First-principles data

1. Nb2TiSnS8 [Cm, monoclinic]: r²SCAN+D3(BJ) DOS within ~0.4 eV of EF 0.349 states/eV per atom
2. Cu4Pd8Y [C2/m, monoclinic], neutral Pd-site vacancy (14-fold site), 26 atoms/cell: DFT (r2SCAN) DOS within ~0.4 eV of EF 0.723 states/eV per atom
3. Ga4Zn3PdSr2 [C222, orthorhombic], Al substituting for Ga (site 2 of 3), 1 of 12 replaced: DFT-PBEsol DOS within ~0.4 eV of EF 0.431 states/eV per atom
4. Ru3TaSi2 [P4/mmm, tetragonal]: DFT-PBEsol (remark: doubtful: the average over energy may be far from the value at the Fermi level itself, and can even change the other way) DOS within ~0.4 eV of EF 0.526 states/eV per atom